First-principles data

[r2SCAN+rVV10 with HSE06 band edges] film of cubic KTaO3(100) on tetragonal Cu2HgGeS4(001): valence-band offset (KTaO3 minus Cu2HgGeS4) = -2.34 eV, conduction-band offset (KTaO3 minus Cu2HgGeS4) = 0.00225 eV
[r2SCAN] SbSn on amorphous Al2O3 (remark: a learned potential made the glass; this method failed a lab check: effective work function on HfO₂): eWF = 4.26 eV
[r2SCAN+rVV10] trigonal BaMg2Bi2(10-11) covered by tetragonal CuAlS2(101): work per unit area to separate the interface into two free surfaces = 0.662 J/m², shortest interfacial contact distance = 2.54 Å, interfacial dipole energy = 0.836 eV
[r2SCAN+rVV10 with HSE06 band edges] trigonal NiTe2(0001)/monoclinic ZrO2(110) (remark: this method failed a lab check: a barrier's change between two metals on one substrate): barrier height ΦBn = 3.02 eV, barrier height ΦBp = 2.19 eV
[r2SCAN+rVV10] Fd-3m LaMg2(110) on F-43m BeS(110) (remark: this method failed a lab check: work of separation): work per unit area to separate the interface into two free surfaces = 1.02 J/m²
[HSE06] Sn3Ca2O8 in C2/m: calculated bandgap = 4.32 eV
[r2SCAN+rVV10 with HSE06 band edges] 2D heterostructure PbO/Sb2Te3: conduction-band offset (PbO minus Sb2Te3) = 2.44 eV
[r2SCAN+rVV10] cubic Cu3TaS4(110) covered by tetragonal InGaSb2(100) [zincblende (110)]: work per unit area to separate the interface into two free surfaces = 0.653 J/m², shortest interfacial contact distance = 2.47 Å, interfacial dipole energy = 0.104 eV